Calculations on La4O12Ti3 (R-3, #148) (+5.4% shear strain between [11-20] and [1-100]) with r²SCAN yield an electron effective mass m* of 1.56 m0. With r²SCAN, we obtain for GaHg2NaS4 (I-42m, #121) an electron effective mass m* of 0.15 m0. With HSE06+D3, we obtain for MoSe6W2 (P-6m2, #187) (at 1.5 GPa) an electron effective mass m* of 0.49 m0. Calculations on C18H4F4N4Te4 (P-1, #2) with LDA (remark: doubtful: it relaxed to a cell whose proportions differ from the given one's by over 8%) yield an electron effective mass m* of 1.49 m0. With HSE06+D3(BJ), we obtain for C4H6 (C2/m, #12) an electron effective mass m* of 0.66 m0. With r²SCAN+D3(BJ), we obtain for C22H24S2 (P-1, #2) an electron effective mass m* of 3.67 m0. Calculations on Ba2CdS3 (Pnma, #62) with r²SCAN+rVV10 yield an electron effective mass m* of 0.66 m0. Calculations on C3H9ClSi (P21/m, #11) (+1% biaxial strain in the (100) plane) with rVV10 yield an electron effective mass m* of 0.53 m0. Calculations on CO2-III (Cmce) (at 4 GPa) with HSE06+D3 yield an electron effective mass m* of 0.94 m0. Calculations on C4H10N2O4 (P212121) (-0.5% biaxial strain in the (001) plane) with r²SCAN+D3(BJ)-ATM yield an electron effective mass m* of 3.18 m0. Calculations on ordered Si0.5Sn0.5 (I-4, #82) with BEEF-vdW (remark: doubtful) yield an electron effective mass m* of 0.03 m0. Calculations on 15R-SZn (R3m, #160) (-1.5% uniaxial strain along [0001]) with r²SCAN yield an electron effective mass m* of 0.20 m0. Experimentally, unstrained SZn (hexagonal (C6v)) has an electron mass of 0.28 m_e (single crystal).